Calculated properties

Si(110), with one H on each top Si atom, etch step (*Si)(*SiH)SiBr2 + Br2(g) → (*Si)SiBr3 + *SiHBr (Br2 breaking the Si-Si chain bond; once the site has reacted with 1 HBr), 1.25 nm² cell
functional: r²SCAN+rVV10
remark: a ligand bridges two atoms, which the equation doesn't show
change in outward dipole moment per cell after the reaction step and removal of any gaseous product, relative to the surface before the step: -0.21 e Å

Ge(110), with one H on each top Ge atom, etch step (*Ge)(*GeH)2Ge• + CF4(g) → (*Ge)(*GeH)2GeF + CF3(g) (the dangling bond taking F from CF4), 1.36 nm² cell
functional: r²SCAN+rVV10
out-of-plane dipole change per cell at the transition state (relative to the surface before reaction, positive outwards): 0.02 e Å
Hirshfeld charge on the reacting Ge atom at the transition state: 0.10 e
Hirshfeld charge on the reacting C atom at the transition state: 0.32 e
Hirshfeld charge on the reacting F atom at the transition state: -0.20 e
change in outward dipole moment per cell after the reaction step and removal of any gaseous product, relative to the surface before the step: -0.14 e Å

bare α-quartz SiO2(0001) reconstructed into surface Si–O–Si bridges, etch step (*O)3SiF + HCl(g) → (*O)2SiClF + *OH (HCl breaking the Si-O back bond; once the site has reacted with 1 HF), 1.44 nm² surface cell
functional: r²SCAN+rVV10
out-of-plane dipole change per cell at the transition state (relative to the surface before reaction, positive outwards): -0.28 e Å
Δμ⊥ per cell (initial surface → adsorbed products, outward positive): 0.02 e Å

clean m-HfO2(-111), reaction ZnEt2 → ZnEt* + Et* (dissociative adsorption), 1.31 nm² supercell
functional: r²SCAN+rVV10
change in the supercell dipole normal to the surface (positive outward), products adsorbed vs. before the step: 0.10 e Å

amorphous Ta2O5 with 4.7 OH per nm², etch step *Ta + *OH + HF(g) → *Ta-F + H2O(g) (HF turning OH into H2O), at a site with one Ta that starts bonded to O at 1.90, O at 1.90, O at 1.90, O at 2.04, O at 2.09 and O at 2.10 Å, 1.27 nm² cell
functional: r²SCAN+rVV10
remark: one patch of a glass that a learned potential made; the surface is metastable, as it has a lower form
change in outward dipole moment per cell after the reaction step and removal of any gaseous product, relative to the surface before the step: -0.22 e Å

(110) face of GaP, otherwise bare, reaction Cl* + H* → HCl(g) (recombinative desorption) at two top atoms that face each other across a trough (Ga-Cl and P-H), 1.25 nm² supercell
functional: r²SCAN+rVV10
outward dipole moment change Δμ per cell after the reaction step, relative to the surface before it, excluding any gas-phase product: 0.19 e Å

otherwise bare Si(001) 2×1 surface whose outermost layer is Ge, reaction C3H7* → H* + C3H6(g) (β-hydride elimination; the group's β H atom goes to a surface Ge atom that is two bonds from its site) at the two atoms of one dimer (Ge-C3H7 and Ge-H), 2.36 nm² supercell
functional: r²SCAN+rVV10
remark: a state with two lone dangling bonds may have a lower, spin-polarized form
outward dipole moment change Δμ per cell after the reaction step, relative to the surface before it, excluding any gas-phase product: -0.13 e Å

(110) face of AlAs, otherwise bare, reaction CH3* + H* → CH4(g) (recombinative desorption) at two top atoms that face each other across a trough (Al-CH3 and As-H), 1.36 nm² supercell
functional: r²SCAN+rVV10
surface-normal dipole of the simulation cell at the TS minus that of the surface before reaction (positive outwards): 0.15 e Å
outward dipole moment change Δμ per cell after the reaction step, relative to the surface before it, excluding any gas-phase product: -0.02 e Å

otherwise H-covered 4H-SiC(11-20), reaction CH3* + H* → CH2* + H2(g) (elimination from an adsorbed fragment; the group's H leaves with the other site's H) at two bonded surface atoms (Si-CH3 and C-H), 1.07 nm² cell
functional: r²SCAN+rVV10
remark: the path's product lies well above the lowest
outward dipole moment change Δμ per cell after the reaction step, relative to the surface before it, excluding any gas-phase product: -0.03 e Å

(10-10) face of AlN, otherwise bare, reaction Zn(C2H5)2(g) + NH2* → NH(ZnC2H5)* + C2H6(g) (exchange with a surface group; the two bonds swap partners) at a surface Al atom, adsorbate on an adjacent N: H, cell area: 1.23 nm²
functional: r²SCAN+rVV10
outward dipole moment change Δμ per cell after the reaction step, relative to the surface before it, excluding any gas-phase product: -0.08 e Å

clean m-ZrO2(-111), reaction SiH3(NiPr2) → SiH3* + NiPr2* (dissociative adsorption), 1.33 nm² supercell
functional: r²SCAN+rVV10
change in the supercell dipole normal to the surface (positive outward), products adsorbed vs. before the step: 0.30 e Å

hydroxyl-covered α-phase Al2O3(1-102), terminal OH 4.1 nm⁻², bridging OH 4.1 nm⁻², etch step *Al + *OH + HF(g) + H2O(g) → *Al-F + H2O(g) + H2O(g) (HF turning OH into H2O, with H2O as the proton's relay), 1.22 nm² surface cell
functional: r²SCAN+rVV10
change in outward dipole moment per cell after the reaction step and removal of any gaseous product, relative to the surface before the step: -0.19 e Å

(0001)-oriented beta-Si3N4 with surface concentrations of 6.0 NH2/nm2 and 6.0 NH/nm2, reaction Ta-N-H* + TaCl5 → Ta-N-TaCl4* + HCl (next cycle's ligand exchange; following N-H* + TaCl5 → N-TaCl4* + HCl and then N-TaCl4* + NH3 → N-TaCl3(NH2)* + HCl and then N-TaCl3(NH2)* + NH3 → N-TaCl2(NH2)2* + HCl and then N-TaCl2(NH2)2* + NH3 → N-TaCl(NH2)3* + HCl and then N-TaCl(NH2)3* + NH3 → N-Ta(NH2)4* + HCl; the grafted Ta is bonded to one NH of the surface), 1.50 nm² supercell
functional: r²SCAN+rVV10
outward dipole moment change Δμ per cell after the reaction step, relative to the surface before it, excluding any gas-phase product: -1.22 e Å

otherwise clean GaN(11-20), reaction NH3(g) + Cl* → NH2* + HCl(g) (exchange with a surface group; the molecule's H atom bonds to the surface group's Cl atom, and the rest of the molecule stays on the surface) at a surface Ga atom, a neighbouring N bears H, 1.14 nm² cell
functional: r²SCAN+rVV10
outward dipole moment change Δμ per cell after the reaction step, relative to the surface before it, excluding any gas-phase product: 0.37 e Å

fluorinated bixbyite Y2O3(111), with 9.3 F per nm², etch step *YF3 + *O + HF(g) + HF(g) → *YF3-F + *O-H + HF(g) (HF splitting its H-F bond over YF3 and O, with a second HF as the proton's relay), 1.94 nm² cell
functional: r²SCAN+rVV10
remark: the surface has many forms, and lower ones may exist
change in outward dipole moment per cell after the reaction step and removal of any gaseous product, relative to the surface before the step: -0.18 e Å

1 ML H on diamond(111), i.e. one H atom per top-layer C atom, etch step (*C)3CH + H2O(g) + H2O(g) → (*C)3C(OH) + H2(g) + H2O(g) (H2O replacing H, with a second H2O as the proton's relay), 0.88 nm² surface cell
functional: r²SCAN+rVV10
change in outward dipole moment per cell after the reaction step and removal of any gaseous product, relative to the surface before the step: -0.06 e Å